DFT results

r2SCAN+rVV10 gives an unsupported (100) nanosheet comprising 8 cationic layers of orthorhombic Pbcn-ZrO2 (indexing cell: 5.0 × 5.6 × 5.2 Å, adsorbates: none) (remark: the same calculation in HSE06 missed its lab check; the Pbcn crystal isn't quite a minimum; it may have no barrier to the lower form; only metastable; the k-mesh can miss a band edge) an ionisation potential from the bulk valence band maximum averaged over the two faces of 8.04 eV.

r2SCAN+rVV10 gives a free-standing (100) film of 5 cation layers cut from tetragonal (P42/nmc) HfO2 (indexed on a 3.6 × 3.6 × 5.2 Å cell, bare) (remark: not checked against measurements; the k-mesh can miss a band edge) an E_vac − E_VBM averaged over both surfaces of 5.39 eV, a χ (mean of both faces) of 1.69 eV and a theoretical energy band gap (counting any surface states) of 3.70 eV.

r2SCAN+rVV10 gives a free-standing rutile (P42/mnm) TiO2(001) slab with 10 cation layers (2×2 in-plane cell, NH takes the place of 4 of the oxygen atoms per 84 Å² of each surface) (remark: the same calculation in HSE06 missed its lab check; sensitive to the arrangement of H; the k-mesh can miss a band edge) an ionisation potential from the bulk valence band maximum averaged over the two faces of 5.63 eV.

r2SCAN+rVV10 predicts that a free-standing (101) film of 5 cation layers cut from tetragonal (P42/nmc) Hf0.5Zr0.5O2 (indexed on a 3.6 × 3.6 × 5.2 Å cell, Hf and Zr in alternate planes, with 2 × (O replaced by 2 F) on each face per 45 Å² cell) (remark: the same calculation in HSE06 missed its lab check; the k-mesh can miss a band edge) has an ionization energy from the bulk VBM at the surface with the higher vacuum level of 9.18 eV and an ionisation energy from the bulk band edge (face with the lower vacuum level) of 9.15 eV.

r2SCAN+rVV10 predicts that an isolated slab of 6 cation layers cleaved from bulk α-Ga2O3 (corundum, R-3c) along the (10-10) plane (indexing cell: 5.0 × 5.0 × 13.4 Å, adsorbates: none) (remark: the same calculation in HSE06 missed its lab check; the k-mesh can miss a band edge) has an ionisation potential from the bulk valence band maximum averaged over the two faces of 7.94 eV.

one-shot HSE06 on r2SCAN+rVV10 orbitals and geometries predicts that a free-standing (100) film of 6 cation layers cut from polar orthorhombic (Pca21) Hf0.5Zr0.5O2 (polar axis c, Hf and Zr in alternate planes, 1×2 cell, bare, doped with 1 Ge for Hf per 51 Å² cell, dopants in the middle layers) (remark: not checked against measurements; includes the doped film's leaving its phase; the k-mesh can miss a band edge) has an ionisation energy (face with the higher vacuum level before doping) of 8.40 eV, an ionisation energy (face with the lower vacuum level before doping) of 8.33 eV, an electron affinity (face with the higher vacuum level before doping) of 3.06 eV, an electron affinity (face with the lower vacuum level before doping) of 2.99 eV and a theoretical energy band gap (counting any surface states) of 5.34 eV.

r2SCAN+rVV10 predicts that a (10-10) slab in vacuum with 4 cation layers cleaved from bulk wurtzite GaN (space group P6_3mc) (no adsorbates) (remark: not checked against measurements; the k-mesh can miss a band edge) has an E_vac − E_VBM averaged over both surfaces of 5.89 eV, a χ (mean of both faces) of 3.99 eV and a theoretical energy band gap (counting any surface states) of 1.90 eV.

r2SCAN+rVV10 gives a free-standing (101) film of 6 cation layers cut from rutile (P42/mnm) SnO2 (with 1 × (O replaced by 2 Cl) on each face per 27 Å² cell) (remark: the same calculation in HSE06 missed its lab check; the k-mesh can miss a band edge) an ionisation potential from the bulk valence band maximum averaged over the two faces of 8.46 eV.

one-shot HSE06 on r2SCAN+rVV10 orbitals and geometries gives a (100)-cut slab of B1-AlN (Fm-3m) with 9 cationic layers and vacuum on both sides (no adsorbates) (remark: not checked against measurements; the k-mesh can miss a band edge) an E_vac − E_VBM averaged over both surfaces of 5.47 eV, a χ (mean of both faces) of 1.05 eV and a theoretical energy band gap (counting any surface states) of 4.42 eV.

r2SCAN+rVV10 predicts that a free-standing (110) film of 10 cation layers cut from rock salt (Fm-3m) MgO (2×2 cell, with 2 × (O added as a peroxide) on each face per 50 Å² cell) (remark: the same calculation in HSE06 missed its lab check; the k-mesh can miss a band edge) has an ionisation potential from the bulk valence band maximum averaged over the two faces of 6.02 eV.

one-shot HSE06 on r2SCAN+rVV10 orbitals and geometries predicts that a freestanding (001)-oriented film of GeO2 in the α-PbO2 structure (Pbcn, 6 cation layers thick) (indexing cell: 4.3 × 5.3 × 4.8 Å, adsorbates: none) (remark: not checked against measurements; the k-mesh can miss a band edge) has an E_vac − E_VBM averaged over both surfaces of 8.80 eV, a χ (mean of both faces) of 4.78 eV and a theoretical energy band gap (counting any surface states) of 4.02 eV.

r2SCAN+rVV10 predicts that a free-standing (11-20) film of 10 cation layers cut from wurtzite (P63mc) ZnO (with 1 × (3 O replaced by 2 N) on each face per 29 Å² cell) (remark: not checked against measurements; the k-mesh can miss a band edge) has an E_vac − E_VBM averaged over both surfaces of 5.19 eV, a χ (mean of both faces) of 4.12 eV and a theoretical energy band gap (counting any surface states) of 1.06 eV.